Formula & Symmetry & Theory & ΔEf [eV per atom] \\
\hline
hexagonal AlFe6Sn & P-6m2 & r2SCAN & 0.0 \\
Co3RhSi2 & P21/m & r2SCAN & -0.4 \\
orthorhombic CuHgO2 & Imma & r2SCAN+rVV10 & -0.6 \\
ScSbF6 & Pna21 & r2SCAN+rVV10 & -3.4 \\